DFT results

Compound & Symmetry & Functional & Result \\
\hline
RbLiGaSbTeO8 & P-4 & PBEsol & volumetric mass density 5.60 g/cc; ΔE vs. competing phases 56 meV per atom \\
SrRuO4 & I41/amd & r2SCAN & volumetric mass density 4.21 g/cc; ΔE vs. competing phases 28 meV per atom; E_coh 5.02 eV/atom \\
U5Ge3 & I4/mcm & PBEsol & volumetric mass density 14.68 g/cc; ΔE vs. competing phases 208 meV per atom; Fermi-level density of states 2.49 per eV per atom \\
CsCuTiTe3 & Cmcm & r2SCAN+rVV10 & volumetric mass density 5.75 g/cc; ΔE vs. competing phases 40 meV per atom; E_coh 3.71 eV/atom; Fermi-level density of states 0.10 per eV per atom \\
ordered Cs0.5K1.5Ba4O5 & P-3m1 & r2SCAN+rVV10 & volumetric mass density 5.10 g/cc; ΔE vs. competing phases 28 meV per atom; E_coh 4.63 eV/atom \\
Ca4GeSe5 & P21/m & r2SCAN+rVV10 & volumetric mass density 4.12 g/cc; E_coh 4.53 eV/atom \\
RbNb2O4 & Amm2 & r2SCAN & volumetric mass density 5.93 g/cc; ΔE vs. competing phases 16 meV per atom; E_coh 6.14 eV/atom; Fermi-level density of states 0.21 per eV per atom \\
La5Th3Ge6 & R3 & r2SCAN & volumetric mass density 7.65 g/cc; ΔE vs. competing phases 35 meV per atom; E_coh 5.21 eV/atom; Fermi-level density of states 0.90 per eV per atom \\